Computed values

Calculations on Ba₈Sr₈Y₈Al₅Si₃O₃₇N₃ (P1) with r²SCAN yield a net spin moment of 0.0 μB per atom.

Calculations on K₂Ag₈MnAl₅F₂₈ (P4/m) with r²SCAN+rVV10 yield a G-modulus of 22 GPa and a modulus of elasticity of 59 GPa.

With the study of doping limits (r²SCAN+rVV10, against HSE06's band edges), we obtain for YAlTe₃ (Cmc2₁) a p-type doping limit above the VBM of -0.05 eV, a depth of the n-type pinning level below the bottom of the conduction band of -0.17 eV and a lower of the two doping limits, each measured into the gap from its band edge of -0.17 eV.

With r²SCAN, we obtain for Na₃Ba₂₄Ca₄₆P₄₇ (P31m) a crystallographic density Dx of 2.98 g/cm³, a decomposition energy ΔEd (compound minus competing phases) of 25 meV atom⁻¹ and an E_coh of 3.87 eV/atom.

With r²SCAN, we obtain for Mn₃CuAl₃Si (Amm2) a maximum on-site magnetic moment of 2.97 μB, a magnetization of 0.00 T, an abs((N_↑ − N_↓)/(N_↑ + N_↓)) at EF of 0.00 % and an energy advantage of parallel spin alignment over the best alternative arrangement of -25 meV per magnetic atom.

With r²SCAN, we obtain for NaCa₃GeSe₃ (I4̄3m) a volume of 26 Å3/atom.

Calculations on Be₁₃C₅N₂ (Amm2) with r²SCAN yield an E_form of -0.5 eV/atom.

With r²SCAN+U, we obtain for CaNdNiTaO₆ (Pc) a wavenumber of the lowest optical phonon at the Γ point of 79 cm-1.

With r²SCAN+rVV10, we obtain for the (100) LiRh₈CuIn₁₀ surface (P4/m) a γ_surf of 1.3 J/m2.

With HSE, we obtain for Li₃Cu(SO₄)₂·2H₂O (P1) a calculated direct gap Eg^dir of 4.39 eV.

Calculations on NaSr₁₃Ca₂₇AlP₂₈ (P3) (no spin) with LAK yield a volume of 29 Å3/atom.

With r²SCAN+rVV10, we obtain for Hg4Be3SnTe8 (P-4) a net spin moment of 0.0 μB per atom.

Calculations on MgZn₅O₆ (P31m) with r²SCAN yield a bulk modulus of 145 GPa.

Calculations on CoZn3 (I4/mmm) with r²SCAN+rVV10 yield an E_form of 0.0 eV/atom.

With HSE, we obtain for Al₂AsP (Pna2₁) a calculated direct gap Eg^dir of 2.52 eV and a calculated energy gap including spin-orbit interaction of 2.45 eV.

Calculations on NH4CdCl3-type strontium hafnium selenide with HSE yield a calculated direct gap Eg^dir of 1.77 eV and a calculated energy gap including spin-orbit interaction of 1.56 eV.